In in place of Al or Ga at the interface of Al0.25Ga0.75N on GaN(0001) (2.85×10¹⁴ per cm²) was studied in r²SCAN, where its energy relative to the main interface site (in place of Ga, in the interior of GaN) equals 0.06 eV, its energy relative to the main interface site (in place of Ga, in the fifth atomic layer of GaN) equals 0.06 eV, its energy relative to the main interface site (in place of Ga, in the third atomic layer of GaN) equals 0.06 eV, its energy relative to the main interface site (in place of Ga, in the first atomic layer of GaN) equals 0.05 eV, its energy relative to the main interface site (in place of Ga, in the second atomic layer of Al0.25Ga0.75N) equals 0.00 eV and its energy relative to the main interface site (in place of Ga, in the interior of Al0.25Ga0.75N) equals -0.02 eV.

Within HSE, the Li interstitial at the interface between Ge and the Si(001) substrate (areal density 1.69 × 10¹⁴ cm⁻²) is found to have an energy relative to the main interface site (as an interstitial, in the interior of Si) of 0.01 eV, an energy relative to the main interface site (as an interstitial, in the interface) of 0.00 eV and an energy relative to the main interface site (as an interstitial, in the interior of Ge) of 0.09 eV.

Within r²SCAN, ScSi(010)/Si(001) contact with Ge dopant atoms on interfacial Si sites (areal density 1.69 × 10¹⁴ cm⁻²) (remark: an idealized interface; this method failed its lab check) is found to have an energy relative to the main interface site (in place of Si, in the interior of Si) of 0.16 eV, an energy relative to the main interface site (in place of Si, in the seventh atomic layer of Si) of 0.16 eV, an energy relative to the main interface site (in place of Si, in the third atomic layer of Si) of 0.21 eV, an energy relative to the main interface site (in place of Si, in the second atomic layer of Si) of 0.20 eV, an energy relative to the main interface site (in place of Si, in the first atomic layer of Si) of 0.00 eV and an energy relative to the main interface site (in place of Si, in the third atomic layer of ScSi) of 0.08 eV.

an interstitial Br atom at the Si$_{0.5}$Ge$_{0.5}$-on-Si(110) interface (areal density 1.19 × 10¹⁴ cm⁻²) was studied in r²SCAN (remark: another sort of site lies lower; the alloy is an ordered stand-in), where its energy relative to the main interface site (in place of Si, in the interior of Si0.5Ge0.5) equals -0.14 eV and its energy relative to the main interface site (as an interstitial, in the interior of Si0.5Ge0.5) equals -0.02 eV.

Within HSE, ZrSi$_2$(010)/Si(001) contact with Ge dopant atoms on interfacial Si sites (areal density 1.69 × 10¹⁴ cm⁻²) (remark: the contact is strongly strained; an idealized interface; the same calculation in r2SCAN failed its lab check) is found to have an energy relative to the main interface site (in place of Si, in the interior of Si) of 0.11 eV, an energy relative to the main interface site (in place of Si, in the third atomic layer of Si) of 0.12 eV, an energy relative to the main interface site (in place of Si, in the second atomic layer of ZrSi2) of 0.00 eV and an energy relative to the main interface site (in place of Si, in the interior of ZrSi2) of 0.00 eV.

Within HSE, In in place of Ge at the interface of NiGe(001) on Ge(001) (1.03×10¹⁴ per cm²) (remark: the contact is strongly strained; this method puts another site lower; an idealized interface; the same calculation in r2SCAN failed its lab check) is found to have an energy relative to the main interface site (in place of Ge, in the interior of Ge) of 1.04 eV, an energy relative to the main interface site (in place of Ge, in the third atomic layer of Ge) of 0.31 eV, an energy relative to the main interface site (in place of Ge, in the first atomic layer of Ge) of 0.00 eV, an energy relative to the main interface site (in place of Ge, in the third atomic layer of NiGe) of -0.06 eV and an energy relative to the main interface site (in place of Ge, in the interior of NiGe) of 0.52 eV.

Sb in place of Si at the interface of C54-TiSi2(010) on Si(001) (1.35×10¹⁴ per cm²) was studied in r²SCAN (remark: the contact is strongly strained; an idealized interface; this method failed its lab check), where its energy relative to the main interface site (in place of Si, in the interior of Si) equals 0.91 eV, its energy relative to the main interface site (in place of Si, in the seventh atomic layer of Si) equals 0.78 eV, its energy relative to the main interface site (in place of Si, in the third atomic layer of Si) equals 0.14 eV, its energy relative to the main interface site (in place of Si, in the second atomic layer of Si) equals 0.00 eV, its energy relative to the main interface site (in place of Si, in the first atomic layer of Si) equals 0.14 eV and its energy relative to the main interface site (in place of Si, in the second atomic layer of C54-TiSi2) equals 0.09 eV.

Within HSE, Ni as an interstitial at the interface of SiO2 on Si(001), rough model (1.69×10¹⁴ per cm²) (remark: energies inside the insulator are largely the cost of charging the slab; an idealized interface; this method failed its lab check) is found to have an energy relative to the main interface site (as an interstitial, in the interior of Si) of 0.05 eV and an energy relative to the main interface site (as an interstitial, in the interface) of 0.00 eV.

Within r²SCAN, interfacial nitrogen impurity on silicon lattice sites, CoSi$_2$(001) on Si(001), sevenfold interface (areal density 1.69 × 10¹⁴ cm⁻²) (remark: another sort of site lies lower; the contact is strongly strained; a lone dopant may differ; an idealized interface; this method failed its lab check) is found to have an energy relative to the main interface site (as an interstitial, in the interior of Si) of 0.51 eV, an energy relative to the main interface site (in place of Si, in the interior of Si) of 0.66 eV, an energy relative to the main interface site (in place of Si, in the seventh atomic layer of Si) of 0.61 eV, an energy relative to the main interface site (in place of Si, in the third atomic layer of Si) of 0.00 eV, an energy relative to the main interface site (in place of Si, in the first atomic layer of Si) of 0.13 eV and an energy relative to the main interface site (in place of Co, in the interface) of -1.61 eV.

interstitially incorporated O at the TiSi$_2$(311)/Si(111) interface, TiSi$_2$ in the C54 phase (areal density 1.3 × 10¹⁴ cm⁻²) was studied in HSE (remark: the contact is strongly strained; an idealized interface; the same calculation in r2SCAN failed its lab check), where its energy relative to the main interface site (as an interstitial, in the interior of Si) equals 0.66 eV, its energy relative to the main interface site (as an interstitial, in the interface) equals 0.00 eV and its energy relative to the main interface site (as an interstitial, in the interior of C54-TiSi2) equals 1.93 eV.

Within HSE, Pb substituting for Ge or Si at the Ge/Si(111) heterointerface (areal density 1.95 × 10¹⁴ cm⁻²) is found to have an energy relative to the main interface site (in place of Si, in the interior of Si) of 0.09 eV, an energy relative to the main interface site (in place of Si, in the third atomic layer of Si) of 0.08 eV, an energy relative to the main interface site (in place of Si, in the first atomic layer of Si) of 0.00 eV and an energy relative to the main interface site (in place of Ge, in the interior of Ge) of 0.12 eV.

Within HSE, Sb in place of N at the interface of AlN on GaN(0001) (2.85×10¹⁴ per cm²) is found to have an energy relative to the main interface site (in place of N, in the interior of GaN) of 0.00 eV, an energy relative to the main interface site (in place of N, in the fourth atomic layer of GaN) of 0.00 eV, an energy relative to the main interface site (in place of N, in the second atomic layer of GaN) of 0.00 eV and an energy relative to the main interface site (in place of N, in the interior of AlN) of 1.85 eV.

Within r²SCAN, Ga_Ge or Ga_Si substitutional defect at the Ti$_5$Si$_3$(0001)/Si$_{0.5}$Ge$_{0.5}$(111) interface (areal density 1.88 × 10¹⁴ cm⁻²) (remark: another sort of site lies lower; the contact is strongly strained; an idealized interface; this method failed its lab check) is found to have an energy relative to the main interface site (in place of Ge, in the first atomic layer of Si0.5Ge0.5) of 0.17 eV, an energy relative to the main interface site (as an interstitial, in the interior of Ti5Si3) of -0.06 eV and an energy relative to the main interface site (in place of Si, in the interior of Ti5Si3) of 0.96 eV.

Within r²SCAN, Sc in place of Al or Ga at the interface of Al0.5Ga0.5As on GaAs(001) (1.56×10¹⁴ per cm²) is found to have an energy relative to the main interface site (in place of Al, in the interior of Al0.5Ga0.5As) of 0.05 eV and an energy relative to the main interface site (in place of Ga, in the interior of Al0.5Ga0.5As) of -0.04 eV.

interstitial copper impurity at the interface between SiO$_2$ and 4H-SiC(0001) (areal density 1.74 × 10¹⁴ cm⁻²) was studied in r²SCAN (remark: energies inside the oxide are probably several eV too high; an idealized interface; this method failed its lab check), where its energy relative to the main interface site (as an interstitial, in the interior of 4H-SiC) equals 3.21 eV, its energy relative to the main interface site (as an interstitial, in the interface) equals 0.00 eV and its energy relative to the main interface site (as an interstitial, in the interior of SiO2) equals 0.44 eV.

Within r²SCAN, silicon substituting for gallium at the Pt(001)/GaAs(001) interface (areal density 1.56 × 10¹⁴ cm⁻²) (remark: a lone dopant may differ; an idealized interface; this method failed its lab check on Si and Ge) is found to have an energy relative to the main interface site (in place of Ga, in the interior of GaAs) of 1.85 eV, an energy relative to the main interface site (in place of Ga, in the seventh atomic layer of GaAs) of 1.48 eV, an energy relative to the main interface site (in place of Ga, in the third atomic layer of GaAs) of 0.87 eV and an energy relative to the main interface site (in place of Ga, in the first atomic layer of GaAs) of 0.00 eV.

Zn in place of Ge or Si at the interface of Ge on Si(001) (1.69×10¹⁴ per cm²) was studied in HSE, where its energy relative to the main interface site (in place of Si, in the interior of Si) equals 0.92 eV, its energy relative to the main interface site (in place of Ge, in the second atomic layer of Ge) equals 0.00 eV and its energy relative to the main interface site (in place of Ge, in the interior of Ge) equals -0.11 eV.

Si→Bi substitution at the NiSi$_2$(001)/Si(001) junction interface (areal density 1.69 × 10¹⁴ cm⁻²) was studied in HSE (remark: an idealized interface; the same calculation in r2SCAN failed its lab check), where its energy relative to the main interface site (in place of Si, in the interior of Si) equals 0.18 eV, its energy relative to the main interface site (in place of Si, in the third atomic layer of Si) equals 0.00 eV and its energy relative to the main interface site (in place of Si, in the interior of NiSi2) equals 1.45 eV.

Within HSE, substitutional P on the Si site at the C54-TiSi$_2$(010)/Si(001) interface (areal density 1.35 × 10¹⁴ cm⁻²) (remark: a nearly equal site gives another shift; the contact is strongly strained; an idealized interface; the same calculation in r2SCAN failed its lab check) is found to have an energy relative to the main interface site (in place of Si, in the interior of Si) of 1.03 eV, an energy relative to the main interface site (in place of Si, in the third atomic layer of Si) of 0.15 eV, an energy relative to the main interface site (in place of Si, in the second atomic layer of Si) of -0.05 eV, an energy relative to the main interface site (in place of Si, in the second atomic layer of C54-TiSi2) of 0.00 eV and an energy relative to the main interface site (in place of Si, in the interior of C54-TiSi2) of 0.16 eV.

Within HSE, the chlorine interstitial at the interface between In$_{0.25}$Ga$_{0.75}$N and the GaN(0001) substrate (areal density 2.85 × 10¹⁴ cm⁻²) is found to have an energy relative to the main interface site (as an interstitial, in the interior of GaN) of 1.11 eV, an energy relative to the main interface site (as an interstitial, in the interface) of 0.00 eV and an energy relative to the main interface site (as an interstitial, in the interior of In0.25Ga0.75N) of 0.28 eV.

Ga_Si at the C49-TiSi$_2$(021)/Si(110) interface (areal density 1.19 × 10¹⁴ cm⁻²) was studied in HSE (remark: the contact is strongly strained; an idealized interface; the same calculation in r2SCAN failed its lab check), where its energy relative to the main interface site (in place of Si, in the interior of Si) equals 1.21 eV, its energy relative to the main interface site (in place of Si, in the third atomic layer of Si) equals 0.76 eV, its energy relative to the main interface site (in place of Si, in the first atomic layer of Si) equals 0.00 eV and its energy relative to the main interface site (in place of Si, in the interior of C49-TiSi2) equals 0.28 eV.

Within HSE, substitutional P at the SiO$_2$/Si(111) interface, Si site, abrupt interface model (areal density 1.95 × 10¹⁴ cm⁻²) (remark: energies inside the oxide are probably several eV too high; an idealized interface; this method failed its lab check) is found to have an energy relative to the main interface site (in place of Si, in the interior of Si) of 0.27 eV, an energy relative to the main interface site (in place of Si, in the second atomic layer of Si) of 0.00 eV and an energy relative to the main interface site (in place of Si, in the interior of SiO2) of 4.92 eV.

Within r²SCAN, N_Si at the C49-TiSi$_2$(010)/Si(001) interface (areal density 1.69 × 10¹⁴ cm⁻²) (remark: another sort of site lies lower; the contact is strongly strained; an idealized interface; this method failed its lab check) is found to have an energy relative to the main interface site (in place of Si, in the interior of Si) of 2.61 eV, an energy relative to the main interface site (as an interstitial, in the interior of Si) of 2.46 eV, an energy relative to the main interface site (in place of Si, in the sixth atomic layer of Si) of 2.56 eV, an energy relative to the main interface site (in place of Si, in the third atomic layer of Si) of 2.01 eV, an energy relative to the main interface site (in place of Si, in the first atomic layer of Si) of 0.29 eV and an energy relative to the main interface site (as an interstitial, in the interface) of -0.24 eV.

TiSi(001)/Si(111) contact with S dopant atoms on interfacial Si sites (areal density 1.95 × 10¹⁴ cm⁻²) was studied in r²SCAN (remark: the contact is strongly strained; a lone dopant may differ; an idealized interface; this method failed its lab check), where its energy relative to the main interface site (in place of Si, in the interior of Si) equals 1.94 eV, its energy relative to the main interface site (in place of Si, in the sixth atomic layer of Si) equals 1.88 eV, its energy relative to the main interface site (in place of Si, in the third atomic layer of Si) equals 1.93 eV, its energy relative to the main interface site (in place of Si, in the second atomic layer of Si) equals 1.58 eV, its energy relative to the main interface site (in place of Si, in the first atomic layer of Si) equals 0.78 eV and its energy relative to the main interface site (in place of Si, in the first atomic layer of TiSi) equals 0.00 eV.